* a-Ga-Zn-O (cation ratio Ga:Zn = 2:1), Ga atom (bonded to 5 O at 1.85 to 2.07 Å), defect-free, melt-quenched sample 3: r²SCAN with semicore states (remark: such values missed their lab check; a learned potential made the glass) ⁷¹Ga quadrupole coupling constant (C_Q) 20.8 MHz
* monoclinic hafnium(IV) oxide (P2₁/c, no. 14), complex formed by a niobium atom occupying a hafnium lattice site and a silicon atom occupying a hafnium lattice site, most stable geometry for each charge state: HSE (remark: not checked against measurements) relaxation volume in charge state +1 with the Fermi level at the valence band maximum -5.3 Å3, V_rel (q = +1, E_F = CBM) -5.2 Å3, strain derivative of the defect formation energy, dE_f/dε, for biaxial tension in the (001) plane, q = +1, E_F at the VBM 165 meV/%, formation energy strain slope, uniaxial tension ∥ [100], q = +1, E_F − E_VBM = 0 34 meV/%
* amorphous InGaZnO_x (In/Ga/Zn molar ratio 1/3/6), O atom (bonded to 1 Ga and 3 Zn; 3.57 Å from the defect) at an O vacancy holding two H (charge +2; as one H on metal and a hydroxyl; the missing O was bonded to 1 Ga and 3 Zn; nearest metals Ga at 1.6 Å, Zn at 2.1 Å, Zn at 2.1 Å, Zn at 2.6 Å and In at 3.4 Å): LAK on r²SCAN geometries (remark: such values missed their lab check; a learned potential made the glass) oxygen-17 quadrupolar coupling C_Q -1.98 MHz
* hafnium zirconate (Pc, no. 7), complex formed by a titanium atom occupying a hafnium lattice site and an interstitial hydrogen atom, polar orthorhombic phase, Hf and Zr in alternate (001) planes, charge +1, atom: Hf with 7 O at 2.02 to 2.29 Å, 2.7 Å from the defect: r²SCAN ground-state Bader charge of Hf 2.65 e, change in Hf Bader charge relative to the perfect crystal -0.01 e
* a-In-Ga-O (cation ratio In:Ga = 1:2), In atom (bonded to 5 O at 2.08 to 2.33 Å), defect-free, melt-quenched sample 7: LAK on r²SCAN geometries (remark: such values missed their lab check, which had only other elements; a learned potential made the glass) ¹¹⁵In quadrupolar coupling constant C_Q 307 MHz
* α-MoO₃(010) (initially bare) at a coverage of 7.0 HCl/nm², 1.29 nm² surface cell: RPBE//r²SCAN+rVV10 (remark: a rebuilt layer, which a real surface needn't reach; the slab may be too thin) vacuum-level shift ΔE_vac from the unmodified surface, with the slab-interior potential as reference -0.62 eV
* 4H-SiC (P63mc), Sc on Si's site next to Sc on Si's site, 4H polytype, charge -1, spin 1/2, on the quasi-cubic site of Si and the quasi-cubic site of Si, about C1 symmetry, nucleus: C with 2 Si at 1.81 to 1.82 Å and 2 Sc at 2.09 to 2.12 Å, with the most spin: HSE isotropic ¹³C hyperfine coupling constant 40.1 MHz, ¹³C anisotropic hyperfine parameter b (A∥ = a + 2b) 54.1 MHz, atomic spin population (Voronoi partitioning) 0.588 electrons, atomic s spin population ρ_s (PAW sphere) 0.016 electrons, l = 1 component of the spin population in the atom's PAW sphere 0.309 electrons
* tetragonal (P42/nmc) Hf0.5Zr0.5O2 with La on 3.12% of the cation sites and H on 1.56% of the anion sites, stress-free, one quasi-random Zr16Hf15LaO63H cell: HSE06 on r²SCAN+rVV10 geometries (remark: not checked against measurements) top of the occupied states relative to that of the polar Pca2_1 phase, anion-aligned 0.12 eV, CBM relative to the polar Pca21 phase's CBM, anion-aligned 0.13 eV